## two-step thermal ALD of Rh on Rh(111) (first CpRh(CH2=CHCH=CH2), then NH3), doses: 10 Pa for 2 s then 100 Pa for 10 s, with 5 s purges
a mean-field microkinetic model on r2SCAN+rVV10//rev-vdW-DF2 (worse than guessing on published processes) results
remark: this model missed its lab check; the precursor already loosens a ligand as it lands; the model has no sink for the precursor's carbon, so any that stays limits growth; the slab's lower magnetic state isn't used; no growth of Rh, with solid C favoured; that may be false, as this functional puts deposition too far uphill
net per-cycle Rh growth at 100 °C: 0.00 atoms/nm²
net per-cycle Rh growth at 200 °C: 0.00 atoms/nm²
net per-cycle Rh growth at 300 °C: 0.00 atoms/nm²
net per-cycle Rh growth at 400 °C: 0.00 atoms/nm²

## thermal ALD of RhSi on Si-terminated MnP-type RhSi(011) (axes b < a < c) from RhF6, then SiH3N(CH3)2, doses: 10 Pa for 2 s then 100 Pa for 10 s, with 5 s purges
a mean-field microkinetic model on optB88-vdW//rev-vdW-DF2 (worse than guessing on published processes) results
remark: this model missed its lab check; some by-products' volatility is assumed; saturation is unsure, as dense layers rebuild the surface; self-limited growth, with solid SiC favoured; the amount may depend on the film's assumed reach
net per-cycle Rh growth at 100 °C: 12 atoms/nm²
net per-cycle Si growth at 100 °C: 16 atoms/nm²